Simulation summary

ScGe2Sb3Te8 (Cm), sheet, 1 layer | DFT-PBEsol (remark: doubtful) | VBM depth below vacuum 4.50 eV
(110) CuScSrSSe2 surface (Cmcm), thickness t = 7.5 Å | DFT-PBEsol | VBM depth below vacuum 4.78 eV
(0001) NiMgO3 surface (R-3), thickness t = 13.5 Å | DFT-r2SCAN | VBM depth below vacuum 7.62 eV
(010) CuLaO3 surface (Ama2), thickness t = 6.3 Å | DFT-PBEsol | VBM depth below vacuum 4.73 eV
(010) Sn2MgSb2 surface (Cmc21), thickness t = 8.6 Å | DFT-r2SCAN | VBM depth below vacuum 4.47 eV
(100) CdC4N2H4Cl2 surface (C2/m), thickness t = 11.5 Å | HISS | VBM depth below vacuum 7.79 eV
ordered HfS1.25Se0.25Te0.5 (Pm), 2D sheet, 2 layers thick | HSE06+D3 (remark: doubtful) | VBM depth below vacuum 5.28 eV
ordered In0.5Ga0.5Te (P3m1), 2D sheet, 2 layers thick | r2SCAN+rVV10 (remark: doubtful) | VBM depth below vacuum 5.16 eV
(010) InSb2Se surface (P-1), thickness t = 14.0 Å | DFT-PBEsol | VBM depth below vacuum 4.79 eV
(010) MgBa3Ge2 surface (Ibam), thickness t = 15.3 Å | DFT-r2SCAN | VBM depth below vacuum 1.97 eV
(11-20) HgCaBr2 surface (R-3m), thickness t = 10.4 Å | MS-PBEl | VBM depth below vacuum 4.96 eV
(11-20) BiKSSe surface (R3m), thickness t = 6.2 Å | r2SCAN+rVV10 | VBM depth below vacuum 4.68 eV
Sr3P2 (P-3m1), (10-10) surface, 13.2 Å film | HISS+SOC | VBM depth below vacuum 3.79 eV
(101) scheelite calcium tungstate surface, thickness t = 4.7 Å | HLE17 | VBM depth below vacuum 8.96 eV
(11-20) Ag2SrSeTe surface (P3m1), thickness t = 6.8 Å | DFT-HSE06 | VBM depth below vacuum 4.81 eV
tin sesquisulfide (Sn2S3), neutral Sn(S) (3-fold site) in a sheet, supercell size: 30 atoms | PBEsol+D3(BJ) (remark: doubtful) | VBM depth below vacuum 5.19 eV
(001) CdNa2SiSe4 surface (I-42m), thickness t = 9.9 Å | DFT-PBEsol | VBM depth below vacuum 5.54 eV
YGaSe2 (R-3m), (11-20) surface, 8.1 Å film | DFT-HSE06 | VBM depth below vacuum 4.57 eV
ThNAt (P4/nmm), 2D sheet, 2 layers thick | rVV10 | VBM depth below vacuum 5.68 eV
(11-20) CsICl6 surface (R-3m), thickness t = 15.0 Å | DFT-HSE06 | VBM depth below vacuum 7.70 eV
(10-10) RhLiS2 surface (P-3m1), thickness t = 9.3 Å | SCAN | VBM depth below vacuum 5.43 eV
KTlAu2Te2 (P-3m1), (11-20) surface, 4.7 Å film | DFT-r2SCAN | VBM depth below vacuum 4.09 eV
(11-20) trigonal potassium hexahydridosilicate surface, thickness t = 10.6 Å | HISS | VBM depth below vacuum 4.75 eV
cesium borohydride (CsBH4) (F-43m), (001) face, thickness t = 14.4 Å | r2SCAN+D3(BJ) | VBM depth below vacuum 6.69 eV